[r2SCAN] Sr₃Nb₅O₁₅ (C2/m): current spin polarisation (positive for majority spin) = 0.00 %, lowest plasma frequency ω_p along any direction = 2.55 eV, intraband plasma frequency maximised over crystal directions = 2.58 eV, electron mean free path–resistivity product λρ_0 = 35.1 10⁻¹⁶ Ω m², resistivity times electron mean free path along the axis where the product is smallest = 34.1 10⁻¹⁶ Ω m², resistivity scaling figure of merit ρ_0 × λ (worst axis) = 36.2 10⁻¹⁶ Ω m²